Simulation summary

We ran r2SCAN+rVV10 on the etch step (*O)3SiBr + HF(g) + H2O(g) → (*O)3SiF + HBr(g) + H2O(g) (HF replacing Br, with H2O as the proton's relay) on single-silanol-terminated (101) surface of α-cristobalite SiO₂ with a hydroxyl density of 4.9 nm⁻² (1.63 nm² slab model) and found that its E_HOMO (slab, before reaction, vs. vacuum) is -7.97 eV, its slab LUMO energy vs. vacuum before the reaction step is -1.59 eV, its highest occupied eigenvalue of the reacted slab, referenced to the vacuum level, with no gas-phase products present is -8.21 eV and its E_LUMO − E_vac of the slab (after the step, any gaseous product desorbed) is -1.53 eV.
When the etch step (*O)(*Si)(*SiH)SiF + HF(g) + H2O(g) → (*O)(*SiH)SiF2 + *SiH + H2O(g) (HF breaking the Si-Si back bond, with H2O as the proton's relay; O inserted in one of its back bonds) on Si(100)(2×1) with two H atoms per dimer (one on each Si) (1.18 nm² slab model) is calculated with r2SCAN+rVV10 (remark: its k-points omit Γ, so the gap may be too wide), the E_HOMO (slab, before reaction, vs. vacuum) is -5.55 eV, the slab LUMO energy vs. vacuum before the reaction step is -3.70 eV, the highest occupied eigenvalue of the reacted slab, referenced to the vacuum level, with no gas-phase products present is -5.65 eV and the E_LUMO − E_vac of the slab (after the step, any gaseous product desorbed) is -3.76 eV.